Crystal  Symmetry  Functional  V/N [Å³ per atom]
rhombohedral Pb4CmF11  R3m  r2SCAN  15.9